DFT results

We ran HSE06 ΔSCF on an O atom (bonded to 2 Zr at 2.03 to 2.09 Å and 1 Hf at 2.23 Å; 2.2 Å from the defect's centre; 2.8 Å into the orthorhombic Hf0.5Zr0.5O2 from the interface) at an O vacancy (charge +2; 1.8 Å into the orthorhombic Hf0.5Zr0.5O2 from the interface) in a stack of (100)-oriented orthorhombic Hf0.5Zr0.5O2 on amorphous SiO2 (remark: atoms' shifts narrowly missed their lab check; one small model of the interface; the alloy is an ordered stand-in) and found that its core-level O 1s binding-energy shift (relative to the mean line inside the orthorhombic Hf0.5Zr0.5O2 without the defect) is 0.31 eV.
We ran r²SCAN on r²SCAN+rVV10 geometries on a surface W atom (bonded to 10 W, and to C of the adsorbate; 0.1 Å above the adsorbate-free surface's top heavy atom) beside intact adsorbed 1,3-dimethylimidazol-2-ylidene on adsorbate-free W (110) facet (coverage 0.88 per nm²) and found that its ground-state Bader charge of W is 0.33 e and its net Bader charge of the core-ionized tungsten atom, core-hole charge included is -0.28 e.
When an O atom (of a hydroxyl; neighbours In at 2.20 Å (which has 5 O), In at 2.22 Å (6 O), In at 2.25 Å (5 O); H at 0.971 Å; 0.97 Å from the defect) at interstitial H (charge -1; as a hydroxyl; nearest metals In at 2.4 Å, In at 2.5 Å, In at 2.5 Å, In at 2.6 Å and In at 3.1 Å) in amorphous In-Ga-Zn-O (In:Ga:Zn = 10:1:1) is calculated with r²SCAN (remark: not checked against measurements; a learned potential made the glass; it may ionize in a larger cell; metals trap two of the electrons, and in HSE06 such forms are almost never as stable as charge +1; includes a lasting rearrangement of the glass; without the cell's charged background, about 0.2 eV higher per unit of positive charge; with the core hole its sign may differ), the initial-state contribution to the O 1s binding energy shift from the average over O atoms in the defect-free film is 1.48 eV and the initial-state O 1s core-level binding energy shift relative to the same atom in the defect-free structure is 1.74 eV.
When Rh7B3 in P63mc (r2SCAN structure) is calculated with r²SCAN + Boltzmann transport with a constant mean free path (remark: this method missed its lab check; the bands' parts of the mean Hall coefficient nearly cancel, so unequal scattering could change even its sign), the ordinary Hall coefficient for B ∥ a and ω_cτ ≪ 1 at 295 K (R_H < 0 for electrons) is -0.032 ×10⁻¹⁰ m³/C, the low-field ordinary Hall coefficient R_H at 295 K for B ∥ c is 2.79 ×10⁻¹⁰ m³/C and the directional mean of the ordinary Hall coefficient for ω_cτ ≪ 1 at 295 K (R_H < 0 for electrons) is 0.909 ×10⁻¹⁰ m³/C.
We ran r²SCAN on the asymmetric 52.2° grain boundary (5 -11 3)/(-5 -9 7) (Σ31) in CsCl-type RhAl (remark: not checked against measurements; may depend on the cell's size) and found that its grain boundary energy is 1.71 J/m².
We ran r²SCAN on the polar Pca2₁ phase of ZrO2 with 3.12 cat.% Mg and compensating vacancies on 1.56% of O sites ((001) film at 0% biaxial strain, one quasi-random Zr31MgO63 cell) (remark: not checked against measurements) and found that its mean static k value at fixed strain is 25.7, its out-of-plane static relative permittivity of the film, strain-clamped is 28.2, its direction-averaged optical permittivity is 4.95, its static dielectric constant along the long a axis at fixed strain is 21.5, its constant-strain static dielectric constant, b-axis component is 27.3 and its static relative permittivity ε_r along the polar c-axis at constant strain is 28.2.
When HCl adsorbed on α-cristobalite SiO2(101) with 4.9 Si-CH3 per nm² (coverage 0.61 per nm², intact) is calculated with r²SCAN+rVV10 (remark: not checked against measurements), the adsorbate binding energy E_b (more negative = stronger binding) is -0.33 eV.
When Al0.75Sc0.25N (wurtzite), Ge content 18.8% of cation sites, compensating cation vacancies 6.25% of cation sites (stress-free, one quasi-random Al24Sc12Ge9N48 cell, lowest unconstrained path found for polarization reversal in 48 formula units) is calculated with r²SCAN+rVV10 (remark: not checked against measurements), the polarisation switching barrier is 52.5 meV per formula unit.
We ran HSE06 on an O vacancy (charge +1; the missing O was bonded to 1 In and 2 Ga; nearest metals Ga at 2.1 Å, In at 2.1 Å, Ga at 2.6 Å, Ga at 2.9 Å and Ga at 3.4 Å) in amorphous ternary oxide containing indium and gallium in a mole ratio of 1 to 5 (remark: not checked against measurements; a learned potential made the glass; it may ionize in a larger cell) and found that its energy with respect to the mean of the two adjacent charge states (positive means this state is never stable) is 0.64 eV.
We ran scalar-relativistic CCSD(T) on an isolated pair of neutral Kr and La atoms (lowest electronic state found, classical scattering by the repulsive part of the potential, by centre-of-mass energy) (remark: not checked against measurements; less sure, as one determinant describes the pair poorly) and found that its diffusion cross-section Q⁽¹⁾ at E = 100 eV is 5.94 Å², its diffusion cross-section Q⁽¹⁾ at E = 300 eV is 3.55 Å², its diffusion cross-section Q⁽¹⁾ at E = 1000 eV is 1.87 Å² and its diffusion cross-section Q⁽¹⁾ at E = 3000 eV is 0.980 Å².
When a-In-Ga-Zn-O (In:Ga:Zn = 1:4:1) containing an H_i defect (charge -1, with H bonded to Ga at 1.70 Å, Ga at 1.75 Å, and 2.42 Å from the nearest O) is calculated with r²SCAN (remark: a learned potential made the glass; this method's wavenumbers just missed their lab check), the top harmonic frequency among the H vibrations is 1712 cm-1 and the Bader charge of H is -0.49 e.
We ran r²SCAN-D4//ωB97X-D3(BJ) on the gas-phase ion-pair formation e⁻ + SiMe3(OPh) → SiMe2(OPh)⁺ + CH3⁻ + e⁻ (remark: not checked against measurements) and found that its thermodynamic threshold energy at 0 K is 9.94 eV.
When the removal of one surface atom as YCl3(g) on HCl-adsorbed bixbyite Y2O3(111) (3.1 HCl/nm², initially bare) (1.94 nm² cell) is calculated with RPBE//r²SCAN+rVV10 (remark: not checked against measurements; a rebuilt layer, which a real surface needn't reach; an upper bound), the lowest-energy removal cost among the sites examined, any ligands taken off the surface is 4.95 eV.
We ran ωB97M-V//ωB97X-D3(BJ) on the gas-phase dissociative ionization e⁻ + HfCp2H → HfCp2⁺ + H + 2 e⁻ (remark: not checked against measurements) and found that its thermodynamic threshold energy at 0 K is 8.68 eV.
We ran CCSD(T) with measured sublimation enthalpies on the reaction Ru(acac)2(CO)2(g) + 6 NH3(g) → Ru(s) + 6 HCN(g) + 6 CO(g) + 13 H2(g) (acac: acetylacetonate) and found that its ΔH(298 K) of reaction is 15.33 eV.
We ran HISS on F on O's site in amorphous In-Ga-Zn oxide (In:Ga:Zn = 4:1:1) (at an O site originally bonded to Ga at 2.07 Å, In at 2.18 Å, In at 2.19 Å, In at 2.20 Å) (remark: a learned potential made the glass; not checked against measurements; one site in one model) and found that its ΔE for filling V_O with ½F2 (q = +2 → +1, E_F = E_CBM, negative if favorable) is -4.88 eV.
When the reaction GeH3SiH3(g) → GeH3* + SiH3* (dissociative adsorption; the two halves go to opposite ends of two neighbouring dimers) at whichever two nearby dimer atoms give the lowest path (bare Si and bare Si) on clean (001) surface of silicon with 2×1 periodicity (2.36 nm² cell) is calculated with HSE06-D3(BJ)//r²SCAN+rVV10 (remark: r2SCAN+rVV10 missed its lab check on barriers; other bonds change too), the E_a (relative to the adsorbed state) is 0.56 eV, the apparent activation energy (TS relative to the separated reactants) is -0.35 eV, the reverse activation energy is 3.17 eV and the overall energy barrier (largest rise from any state to a later one) is 0.56 eV.
When the reaction cyclo[CH(SiH)CHCHCHCH]* → (Cp)* + SiH* on Si-terminated hexagonal MoSi2(10-11) is calculated with r²SCAN+rVV10//rev-vdW-DF2 (remark: not checked against measurements), the reaction energy relative to isolated adsorbed species, without coadsorbate interactions is 0.37 eV.
When an O atom (bonded to 4 In; 3.82 Å from the defect) at interstitial H (charge -1; as a hydroxyl; nearest metals In at 2.7 Å, In at 2.8 Å, In at 2.8 Å, Ga at 2.9 Å and Zn at 3.3 Å) in amorphous In-Ga-Zn-O (In:Ga:Zn = 3:1:2) is calculated with HSE06 on r²SCAN geometries (remark: such values missed their lab check; a learned potential made the glass; it may ionize in a larger cell; metals trap two of the electrons, and in HSE06 such forms are almost never as stable as charge +1), the NQCC C_Q for ¹⁷O is 2.21 MHz.
We ran r²SCAN+rVV10 on AlN (wurtzite), Zr content 6.25% of cation sites, compensating cation vacancies 2.08% of cation sites ((0001) film at +3% biaxial strain, one quasi-random Al44Zr3N48 cell) and found that its average Born effective charge of Al perpendicular to the c axis is 2.58 e, its mean BEC of Al along c is 2.79 e, its average Born effective charge of Zr perpendicular to the c axis is 3.70 e, its mean BEC of Zr along c is 4.38 e, its average Born effective charge of N perpendicular to the c axis is -2.59 e and its mean BEC of N along c is -2.83 e.
We ran harmonic transition-state theory on RPBE//rev-vdW-DF2 on the reaction HCl* → Cl* + H* on Si-terminated CoSi2(111) precovered with 2.0 Co(Cp) per nm² (1.49 nm² cell) (remark: the barrier may be too low, as DFT didn't follow the whole path; any barrier to entering the layer is left out) and found that its log10 of the reactive sticking probability at 300 °C, assuming no blocking by the layer is -1.2.
We ran ωB97M-V//ωB97X-D3(BJ) on the Ir⁻ + Cl dissociation channel of gas-phase IrCl⁻ (remark: not checked against measurements; unsure, as CCSD(T) disagrees; includes a large, rough spin-orbit shift; a ground state's spin is unsure) and found that its fragmentation energy at 0 K is 3.97 eV.
We ran r²SCAN-D4//ωB97X-D3(BJ) on e + IrH2 → H + IrH+ + 2e (dissociative ionization, gas phase) (remark: not checked against measurements) and found that its thermodynamic threshold energy at 0 K is 11.95 eV.
We ran RPBE on interstitial H at the coincidence interface of Si-terminated NiSi2(111) with Ta-terminated WC-type TaN(0001) (one solute atom per 0.88 nm², matched at 7:12 surface cells, rotated by 10.9°, TaN strained by -1% and -1%) (remark: not checked against measurements; an idealized interface, with no sites tried inside the TaN) and found that its segregation energy at the most stable site, relative to an interstitial site in bulk NiSi2 (negative = favourable) is -1.75 eV.